We ran r²SCAN on Pr2Ta2O7Cl2 in C2/m (remark: 4f levels left out) and found that its theoretical energy gap is 3.63 eV. When RbBr in P63/mmc is calculated with r2SCAN+rVV10, the theoretical energy gap is 4.81 eV. As measured, RbBr (rock salt, Fm-3m) has a band gap of 7.2 eV (mostly low-temperature values). When LuTaN in P4/nmm is calculated with r²SCAN, the theoretical energy gap is 0.00 eV. We ran r²SCAN on SrCaSi2N4 in P21 and found that its theoretical energy gap is 4.14 eV.